Nb2SC MAX phase (space group P63/mmc) by PBE -> D(E) averaged from about 0.4 eV below to about 0.4 eV above EF 0.442 states/eV per atom
PtPdGeSi (space group No. 31), Ga(Ge), 12.5% Ga by r2SCAN -> D(E) averaged from about 0.4 eV below to about 0.4 eV above EF 0.255 states/eV per atom
CsCl-type RuSi (space group Pm-3m) by r2SCAN (remark: doubtful) -> D(E) averaged from about 0.4 eV below to about 0.4 eV above EF 0.133 states/eV per atom
Pt2Si3 (platinum silicide) (space group No. 194), Pd(Pt), 1 in 12 by r2SCAN -> D(E) averaged from about 0.4 eV below to about 0.4 eV above EF 0.248 states/eV per atom
BiTaN2S (space group No. 187), Pb(Bi), 25% Pb by r2SCAN -> D(E) averaged from about 0.4 eV below to about 0.4 eV above EF 0.219 states/eV per atom
LiInTaNbN4 (space group No. 22) by WC -> D(E) averaged from about 0.4 eV below to about 0.4 eV above EF 0.294 states/eV per atom
HfNbTiGeO8 (space group No. 16) by PBEsol (remark: doubtful) -> D(E) averaged from about 0.4 eV below to about 0.4 eV above EF 0.231 states/eV per atom, spin polarization near EF 90.37 %
Zr3Ta2C5 (zirconium tantalum carbide) (space group No. 12), V(C)^{×} (site 2 of 3), 30-atom cell by PBE -> D(E) averaged from about 0.4 eV below to about 0.4 eV above EF 0.261 states/eV per atom
HfZr3N4 (hafnium zirconium nitride) (space group No. 65), Bi(Hf), 1 in 4 by vdW-DF-cx -> D(E) averaged from about 0.4 eV below to about 0.4 eV above EF 0.319 states/eV per atom
TaNbW2Si8 (tantalum niobium tungsten silicide) (space group No. 35) by PBEsol -> D(E) averaged from about 0.4 eV below to about 0.4 eV above EF 0.251 states/eV per atom, Voigt–Reuss–Hill shear modulus 171.9 GPa, VRH-averaged elastic modulus E 405.0 GPa
rock-salt HfN (space group Fm-3m), neutral N vacancy, 32-atom cell by r2SCAN -> D(E) averaged from about 0.4 eV below to about 0.4 eV above EF 0.293 states/eV per atom
C49 titanium disilicide, V(Si)^{×} (8-fold site), 30-atom cell by PBEsol -> D(E) averaged from about 0.4 eV below to about 0.4 eV above EF 0.332 states/eV per atom